DFT results

With rev-vdW-DF2, we obtain for the reaction acac* → CH3C(CH)O* + CH3CO* on Ru(10-15) (acac: acetylacetonate) (remark: this method missed its lab check) an Ea from the adsorbed reactant of 0.67 eV. With optB88-vdW//rev-vdW-DF2, we obtain for H atom transfer from adsorbed H2O to the Si-terminated (112) surface of tetragonal MoSi2, leaving OH* (remark: the same calculation in rev-vdW-DF2 missed its lab check) an Ea from the adsorbed reactant of 0.40 eV and a transition-state energy referenced to the vapor-phase reactant of -0.02 eV. With RPBE//rev-vdW-DF2, we obtain for *Al(CH3)Br → *Al(CH3) + *Br over Mo(111) an Ea from the adsorbed reactant of 0.11 eV. With rev-vdW-DF2, we obtain for surface dissociation AlH(N(CH3)2)* → AlH* + N(CH3)2* on Al3Sc(111) with Al/Sc termination (remark: this method missed its lab check) an Ea from the adsorbed reactant of 1.24 eV.